Formula & Space group & System & Theory & Remark & Result \\
\hline
6-layer stack of BN in Ab Bc Ca Ab Ca Ab stacking & - & stacking sequence read from the bottom up, capital letters denote anions & r²SCAN+rVV10 & not checked against measurements & ⟨φ⟩_2 − ⟨φ⟩_1 (layer averages of the electrostatic potential at the atoms, numbered from the lowest layer) 143.3 mV; number of electrons transferred per unit area from layer 1 to layer 2 above it -3.27 ×10¹² cm⁻²; ⟨φ⟩_3 − ⟨φ⟩_2 (layer averages of the electrostatic potential at the atoms, numbered from the lowest layer) 126.6 mV; number of electrons transferred per unit area from layer 2 to layer 3 above it -3.22 ×10¹² cm⁻²; ⟨φ⟩_4 − ⟨φ⟩_3 (layer averages of the electrostatic potential at the atoms, numbered from the lowest layer) 120.9 mV; number of electrons transferred per unit area from layer 3 to layer 4 above it -3.25 ×10¹² cm⁻² \\
hydroxylated wz-ZnO(0001) (5.6 μ-OH nm⁻²) & - & surface Zn atom (bonded to 3 O, and to O of the adsorbate; 1.2 Å below the adsorbate-free surface's top heavy atom) beside the adsorbed product of the step O-Sn(OMe)3* + H2O → O-Sn(OH)(OMe)2* + MeOH (earlier: Sn(OMe)4 monomer binds at O-H and loses OMe as MeOH), at a coverage of 0.92/nm² & r²SCAN ΔSCF on r²SCAN+rVV10 geometries & its lab check passed, but had no case like this; the slab has an unscreened polarization field; the slab's own field lowers the top's lines by roughly 0.2 eV against the substrate's; its calibration, in a metal, may not carry over; the product may have lower forms & Zn 2p3/2 core ionization energy (relative to the vacuum level of the surface with no adsorbate, calibrated using one experimental peak) 1024.38 eV \\
pre-reactive complex for the protonolysis reaction Zn(C$_2$H$_5$)(OH) + H$_2$O → Zn(OH)$_2$ + C$_2$H$_6$ in the gas phase & - & multiplicity = 1 & PW6B95-D3(BJ)//ωB97X-D3(BJ) & not checked against measurements & H − H(separated reactants) at 298 K -41.7 kJ mol⁻¹ \\
Si–O bond cleavage in Si(OH)$_3$-OHf(OH)$_3$ (hafnium silicate cluster model) by HF$_2$⁻ in aqueous solution & - & 3 added explicit waters, c(etchant) = 1 mol/L, along the associative path & PBE0-D3(BJ)/SMD//B3LYP-D4 & this method missed its lab check; the change with temperature is unreliable; the metal has fewer neighbors than in many solids, so may react far more easily than its film; the metal may hold too few waters; forms with a further bridge, which can be much lower, were left out & log10(k$_{Eyring}$/s⁻¹) per bond at 80 °C with 1 mol/L etchant 3.0 \\
wet-chemical scission of the organosilicate low-k model compound Si(CH$_3$)$_2$(OH)–OSiH$_3$ at its Si–O bond by HF$_2$⁻ plus NH$_4$⁺ in aqueous medium & - & associative mechanism, 3 additional explicit waters, preformed etchant complex at 1 mol/L & PBE0-D3(BJ)/SMD//B3LYP-D4 & this method missed its lab check; the change with temperature is unreliable & base-10 logarithm of the per-bond Eyring rate in s⁻¹ at 80 °C and a pre-associated etchant concentration of 1 mol L⁻¹ 0.1 \\
amorphous SiO$_2$ bearing 4.1 OH groups per square nanometer & - & W atom (in Cl4W; bonded to 4 Cl, and to 2 O of the surface) of the adsorbed product of the step O-H* + O-WCl5* → (O)2WCl4* + HCl (earlier: WCl6 binds at O-H and loses Cl as HCl), at a coverage of 0.69/nm² & r²SCAN on r²SCAN+rVV10 geometries & one small patch, and a learned potential made the glass; the surface is metastable, as it has a lower form; the product may have lower forms; less sure, as electrons probably drifted into a level that the hole pulls down & net Bader charge of the core-ionized tungsten atom, core-hole charge included 2.43 e; Bader electron gain ΔN of the adsorbate in response to core ionization (overestimates the transferred charge) 0.47 \\
a-HfO$_2$ with 6.7 F/nm² & - & ligand transfer F* + HI → I* + HF, which hands I to a top Hf atom (originally bonded to 5 F and 1 O), in-plane supercell area: 1.19 nm2 & r²SCAN+rVV10 & not checked against measurements; one patch of a glass that a learned potential made; the surface is metastable, as it has a lower form & relative energy of the most stable bound configuration found, referenced to the separated reactants -0.74 eV; reaction energy from the most stable bound state found to the separated products 1.03 eV \\
diffusion of the interstitial C along the Σ9 (221)[1-10] symmetric tilt grain boundary in CsCl-type RuAl & - & - & RPBE & not checked against measurements & migration barrier along [1$\bar{1}$0] 1.18 eV; migration barrier along [11$\bar{4}$] 1.94 eV; lowest activation energy for migration along the boundary minus that in the bulk -0.37 eV; migration barrier in the easiest direction minus the bulk's, plus the segregation energy -1.24 eV \\
β-Si$_3$N$_4$(0001) with NH$_2$ at 6.0 × 10¹⁴ cm⁻² and NH at 6.0 × 10¹⁴ cm⁻² & - & reaction N-H* + N-B(NH2)2* → (N)2B(NH2)* + NH3 (condensation; following N-H* + BCl3 → N-BCl2* + HCl and then N-BCl2* + NH3 → N-BCl(NH2)* + HCl and then N-BCl(NH2)* + NH3 → N-B(NH2)2* + HCl; the grafted B is bonded to one NH of the surface), computational cell spanning 1.50 nm^2 & r²SCAN+rVV10 & not checked against measurements & reaction energy to the separated products 1.08 eV; E$_{adsorbed}$ products − E$_{reactants}$, before desorption 1.20 eV \\
Si$_{0.5}$Ge$_{0.5}$(100) surface with OH bound to the Si atom and H to the Ge atom of each dimer, on alternating sides of the row & - & surface O atom (bonded to Si, and to Si of the adsorbate; level with the adsorbate-free surface's top heavy atom) beside the adsorbed product of the step O-H* + SiH3(NiPr2) → O-SiH3* + HNiPr2, at a coverage of 0.82/nm² & HSE06 ΔSCF on r²SCAN+rVV10 geometries & its lab check passed, but had no case like this; one random arrangement of the alloy; the product may have lower forms & O 1s core ionization energy (relative to the vacuum level of the surface with no adsorbate, calibrated using one experimental peak) 536.04 eV \\
molybdenum nitride MoN & Pnma & B bound to the Mo vacancy, 3 N around B, vacancy creation plus B insertion, α-boron and elemental Mo reservoirs & RPBE on rescaled r²SCAN geometries & not checked against measurements; the defect's cell may have distorted, which slightly raises its energy & solution energy without ZPE correction 1.48 eV \\
amorphous 1:1:2 indium-gallium-zinc oxide & - & Ga atom (bonded to 4 O; 3.59 Å from the defect) (the lower in coupling of 2 such) at an O vacancy holding two H (charge 0; as two H on metals; the missing O was bonded to 1 In, 1 Ga and 2 Zn; nearest metals In at 2.1 Å, Zn at 2.1 Å, Zn at 2.1 Å, Ga at 2.5 Å and Zn at 3.4 Å) & HSE06 on r²SCAN geometries & such values missed their lab check; a learned potential made the glass & ⁷¹Ga quadrupolar coupling constant C_Q -11.6 MHz \\
gallium nitride GaN & - & Ge-for-Ga substitution next to a Li-for-Ga substitution (Ge$_{Ga}$–Li$_{Ga}$), charge -1, atom: N with 1 Ge at 1.82 Å, 2 Ga at 1.92 Å and 1 Li at 2.09 Å, 1.8 Å from the defect & DFT-r2SCAN & - & net Bader charge on N in the ground state -1.64 e; change in N Bader charge relative to the perfect crystal -0.03 e \\
the intermediate in the aqueous cleavage of the Si-O bond of Si(OH)F2-OSiH3 (a cluster model of SiO2) by acid hydrolysis with H3O⁺ & - & no further explicit waters, etchant at 1 mol/L, associative path; at this point: adduct & B3LYP-D4/C-PCM & - & distance between the central Si and the leaving O 1.837 Å \\
2H-WS2 (P63/mmc) with Se on 2.08% of the S sites (7.7×10²⁰ cm⁻³) & - & bulk layered crystal, periodic array of neutral dopants, at the undoped r2SCAN+rVV10 lattice, no spin-orbit coupling & LAK on r²SCAN+rVV10 geometries & not checked against measurements & doping-induced valence band edge shift (aligned at the host cores) -0.002 eV; VBM spectral weight 100 %; Se character of the VBM 0.5 %; shift of the conduction band minimum on doping, referenced to the host atomic cores -0.009 eV; band-unfolding weight of the CBM state 100 %; Se-projected weight of the conduction-band edge 1.1 % \\
clean (111) surface of palladium & - & C atom (bonded to H, 2 C and Ru; C-C 1.43 to 1.44 Å, C-Ru 2.17 Å; one of 3 alike) of intact adsorbed Ru(EtCp)2, at a coverage of 0.95/nm² & RPBE ΔSCF on r²SCAN+rVV10 geometries & not checked against measurements; partly dissociated, with a bond stretched by over 18% & core-level C 1s binding-energy shift (relative to C bonded to H, 2 C and Ru in gaseous Ru(EtCp)2, a mean over 3 such atoms, after adding the adsorbate-free surface's work function) -0.17 eV \\
reaction Ni(CH2CHCH2)(Cp)* → Ni(CH2CCH2)(Cp)* + H* on Si-terminated NiSi2(111) precovered with 5.2 CH2CHCH2 per nm² & - & periodic surface cell of 1.15 square nanometres & harmonic transition-state theory on rev-vdW-DF2 & this method missed its lab check on clean surfaces' barriers; the layer has a lower arrangement that the search missed; the surface itself rearranges; counts from the reactant's rearranged layer; the top may be too high, as its layer is in a higher form than the reactant's; the search may have missed a lower arrangement of the layer; may be too fast, as any rise to the separated fragments isn't counted & log10(s$_r$) at 300 °C, with s$_r$ the reactive sticking coefficient without blocking by the layer -21.4 \\
CH$_3$OH(ads) → CH$_2$OH(ads) + H(ads) on Ir(111) with 1.9 nm⁻² of preadsorbed hexafluoroacetylacetonate & - & 1.61 nm² cell, hfac: hexafluoroacetylacetonate & RPBE//rev-vdW-DF2 & the clean surface's cell may differ in width & coverage-induced shift of the transition-state energy from its clean-surface value, both relative to the gas phase 0.53 eV \\
aluminum nitride AlN & - & Ge-for-Al substitution next to a vacant Al site (Ge$_{Al}$–Va$_{Al}$), charge -1, spin 1/2, about Cs symmetry, nucleus: N with 4 Al at 1.89 to 1.91 Å, 2.87 Å from the atom with the most spin & DFT-HSE06 & - & ¹⁴N principal hyperfine coupling constant (smallest in magnitude) 2.03 MHz; intermediate-magnitude principal value of the ¹⁴N hyperfine tensor 2.07 MHz; ¹⁴N HFC tensor principal value of greatest magnitude 8.40 MHz; core-polarization correction to the ¹⁴N Fermi-contact hyperfine coupling -1.92 MHz \\
theta-Al$_2$O$_3$ & C2/m & F-for-O substitution next to a F-for-O substitution (F$_{O}$–F$_{O}$), minimum-energy configuration at every charge state & DD-r²SCAN & the pair may not be bound; not checked against measurements & relaxation volume ΔV$_{rel}$ of the +2 charge state, Fermi energy at the valence band edge 3.3 Å³; relaxation volume for q = +2, E$_F$ at the CBM 17.8 Å³; linear strain dependence of the formation energy under in-plane biaxial tension on (001), defect charge +2, Fermi level pinned at the valence band edge -72 meV/%; ∂E$_{form}$/∂ε for [100] uniaxial loading with free lateral relaxation, tensile strain positive, charge +2, Fermi energy at the VBM 14 meV/% \\
A-La$_2$O$_3$ & - & C-for-O substitution (C$_{O}$), spin magnetic moments of 1 and 0 μB in charge states +5 and +4, respectively, metastable in charge state +5 & DFT-r2SCAN & it has rearranged away from the named sites; one charge is never the lowest (negative U); an unsure charge correction; one charge would lose its carrier to a band; the host itself traps this carrier about as well; this method missed its lab check & trap level E$_t$ − E$_v$ (+5/+4) -0.02 eV; trap depth E$_c$ − E$_t$ (+5/+4) 4.24 eV \\
a-InZnO (In:Zn = 1:2) & - & Zn atom (bonded to 5 O; to 4 O without the defect; 3.60 Å from the defect) at an O vacancy holding one H (charge +1; as H on metal; the missing O was bonded to 1 In and 3 Zn; nearest metals Zn at 1.9 Å, Zn at 1.9 Å, In at 2.4 Å, Zn at 2.8 Å and In at 3.0 Å) & LAK on r²SCAN geometries & such values missed their lab check; a learned potential made the glass; includes a lasting rearrangement of the glass & ⁶⁷Zn quadrupolar coupling constant C_Q 17.7 MHz \\
tBuNH2 adsorbed on Si(111), with one H on each top Si atom & - & coverage 0.87 per nm², intact & HSE06-D3//r²SCAN+rVV10 & not checked against measurements & adsorption energy (negative if bound) -0.31 eV \\
RhAl & Pm-3m & He trapped at a vacancy of Al, He next to 8 Rh and 6 Al & r²SCAN+rVV10 on rescaled r²SCAN geometries & not checked against measurements & interstitial He–vacancy binding energy without zero-point correction (positive = attractive) 3.92 eV; zero-point-corrected vacancy binding energy E$_{bind}$ of interstitial He (ZPE from r2SCAN, positive when binding is favorable) 3.95 eV \\
the reaction SiH2I2* → SiHI2* + H* on Si-terminated IrSi(011) (axes b < a < c) precovered with 2.5 CH2CHCH2 per nm² & - & 1.57 nm² cell & harmonic transition-state theory on rev-vdW-DF2 & this method missed its lab check on clean surfaces' barriers; the layer rearranges into a higher form than its reference, and a lower one may exist & 300 °C reverse rate constant per site at unit coverages, log10(k/s⁻¹) -5.3 \\
near-interface Si dangling bond (back bonds to two Si, one O) with F added, Hf$_{0.5}$Zr$_{0.5}$O$_2$/SiO$_2$ on Si(001) & - & depth 0.5 Å in the Si, lower (001) face against SiO$_2$, interface 4 & HISS & one site in one model; the site was built around H, so may be tight; a lower structure may be missing; not checked against measurements & reaction energy ΔE for passivation with a reservoir of F$_2$ molecules (Fermi level in the middle of the silicon band gap, negative when exothermic) -5.70 eV; reaction energy for passivation by HF with release of 1/2 H$_2$ (E$_F$ at Si mid-gap, negative = exothermic) -2.66 eV \\
Pt diffusion along the Σ5 (210)[001] symmetric tilt grain boundary in fcc Rh & - & - & RPBE & the same calculation in r2SCAN missed its lab check & activation energy for migration of the Pt–vacancy pair on Rh sites along [001] 1.11 eV; activation energy for migration of the Pt–vacancy pair on Rh sites along [1$\bar{2}$0] 1.32 eV; activation energy for migration of the Pt interstitial or interstitialcy along [001] 1.11 eV; activation energy for migration of the Pt interstitial or interstitialcy along [1$\bar{2}$0] 1.39 eV \\
amorphous Ga-Zn oxide (Ga:Zn = 1:1) & - & Zn atom (bonded to 3 O and 1 H; to 4 O without the defect; 1.67 Å from the defect) at an O vacancy holding one H (charge +1; as H on metal; the missing O was bonded to 1 Ga and 2 Zn; nearest metals Zn at 1.7 Å, Zn at 2.0 Å, Ga at 2.9 Å, Ga at 3.0 Å and Ga at 3.4 Å) & DFT-r2SCAN & such values missed their lab check; a learned potential made the glass & ⁶⁷Zn quadrupolar coupling constant C_Q 25.9 MHz; EFG asymmetry parameter η 0.43 \\
clean (0001) surface of cobalt & - & Si atom (bonded to 3 H and N, and to 3 Co of the surface; one of 2 alike) of intact adsorbed trisilylamine, at a coverage of 1.19/nm² & RPBE ΔSCF on r²SCAN+rVV10 geometries & its lab check passed, but had no case like this; at best metastable, as a reacted form is lower & Si 2p3/2 core-level binding energy relative to E$_F$ (calibrated against one experimental peak) 100.44 eV \\
GaAs (001) (clean, c(4x4) beta reconstruction) & - & neutral Mg atom on Ga's site, 1.28 nm² simulation cell & rev-vdW-DF2//r²SCAN+rVV10 & r2SCAN+rVV10 missed its lab check; may include the trapping of the dopant's carrier & segregation energy from the ninth to the third atomic layer (negative if favourable) -0.19 eV; subsurface segregation energy from the ninth to the fifth atomic plane (negative if favourable) 0.01 eV; subsurface segregation energy from the ninth to the seventh atomic plane (negative if favourable) -0.02 eV \\
a-InGaO (In:Ga = 2:1) & - & O atom (bonded to 2 In and 1 Ga; 2.76 Å from the defect) at interstitial H (charge -1; as a hydroxyl; nearest metals In at 2.5 Å, Ga at 2.7 Å, In at 2.8 Å, In at 2.8 Å and Ga at 2.9 Å) & DFT-r2SCAN & not checked against measurements; a learned potential made the glass; it may ionize in a larger cell; metals trap two of the electrons, and in HSE06 such forms are almost never as stable as charge +1; includes a lasting rearrangement of the glass; without the cell's charged background, about 0.2 eV higher per unit of positive charge; with the core hole its sign may differ & initial-state oxygen 1s core-electron binding energy minus its mean value in the film without defects -0.85 eV; initial-state chemical shift of the O 1s XPS binding energy from the same atom's defect-free value -0.17 eV \\
a Si dangling bond (backed by three O) near the interface of nitrided SiO2 on Si0.75Ge0.25(110) strained to Si & - & 6.1 Å into the amorphous SiO2 from interface 1, total charge 0, reaction: Si• + HF → Si-F + H & HISS & one path at one site in one model; not checked against measurements & reaction energy at infinite separation of reactants and products -1.12 eV \\